* In4GaP5(1 0 0) surface [I-4m2], 8.2 Å thin film: hybrid DFT (HSE06) calculated band gap Eg 1.93 eV [measured: bulk Ga0.2In0.8P (alloy, F-43m): band gap = 1.54 eV (single crystal, 300 K, direct, absorption)]
* In2GaAs2Sb [Pmm2], neutral arsenic vacancy (site 3 of 4), cell size N_atoms = 24: hybrid DFT (HSE06) calculated HOMO-LUMO energy gap ΔEHL 0.000 eV
* Ti4NO [I41md], (110) surface, 12.3 Å film: hybrid DFT (HSE06) (remark: doubtful: the cells may differ in a second way, such as a distortion that only some of them made, so their differences needn't come from the stated change) work function 3.38 eV
* BaSrAg8Zn2 [P-6m2]: rev-vdW-DF2 (remark: doubtful: it includes the strain energy of another functional's geometry) E_f -0.19 eV atom⁻¹